Simulation summary

r2SCAN+rVV10 run on ferroelectric orthorhombic (Pca2_1) Hf0.5Zr0.5O2(001) sandwiched between TiC(110) electrodes under short-circuit conditions, 8 cation planes thick, ordered alloy, rock-salt TiC strained to fit the film, single domain, polarization counted from cubic fluorite, at the interface that the polarization points away from (remark: not checked against measurements; an electrode reconstructed; an interface reacted; the film reconstructed here) finished: distance from the film's outermost cations to the electrode's first plane = 2.36 Å, buckling of the electrode's first plane = 0.64 Å, Bader charge of the nearer half of the electrode = 2.51 e/nm², mean Bader charge of the film's outermost O = -1.30 e, greatest height of the film's O beyond its outermost cations = 1.23 Å